- BaPbO3 (space group C2/m): PBEsol (remark: doubtful) static permittivity 14.8
- beta-Ga2Se3, (010) biaxial strain, ε = +3%: PBEsol (remark: doubtful) static permittivity 12.5
- LiAlTe2O8 (space group C2/m): PBEsol static permittivity 10.1
- Sr2AsCl (space group R-3m), +3% biaxial strain in the (0001) plane, other dimensions held: r2SCAN static permittivity 16.8
- LiTaOsGe (space group F-43m), using the LiTaOsSi cell parameters: PBEsol static permittivity 34.8
- GeAl2O4 (space group Ama2): PBEsol static permittivity 8.5
- NaRhS2 (space group P-3m1), +1% uniaxial strain parallel to [11-20]: r²SCAN+D3(BJ)-ATM static permittivity 11.9
- Ba3MoO6 (space group C2/m), (010) biaxial strain, ε = -1%: r²SCAN+D3(BJ) static permittivity 42.0
- InAl2N3 (space group Cc), using the GaAl2N3 cell parameters: PBEsol static permittivity 8.8
- LaRhF6 (space group R-3): r2SCAN (remark: doubtful: it relaxed to a cell whose proportions differ from the given one's by over 8%) static permittivity 7.2
- CaSnF6 (space group Fm-3m): PBEsol+D3(BJ)-ATM static permittivity 4.8
- CaSc2ZrO6 (space group R3), applied [11-20]–[0001] shear of +1.2%: PBEsol static permittivity 18.7
- Zn4As2IBr (space group I-4), (100) biaxial strain, ε = -0.8%: r2SCAN static permittivity 15.2
- scheelite-type HfSiO4 (space group I41/a), +1.2% biaxial strain in the (110) plane: PBEsol static permittivity 15.2; vs measured: unstrained HfSiO4 (amorphous): static permittivity 11
- Ag2SrSnCl6 (space group R3): r²SCAN+D3(BJ) static permittivity 12.3
- ordered Rb2S0.5Se0.5 (space group P4/mmm): PBEsol static permittivity 6.3